Compound; Symmetry; Case; Method; Result
hexagonal WC; P-6m2; Mo substituting for W, 5.56% Mo; DFT (LDA); average DOS within approximately ±0.4 eV of the Fermi level 0.165 states/eV per atom
TiNbAlC; P63mc; (11-20) surface, 6.2 Å film; DFT-r2SCAN; electron work function 3.31 eV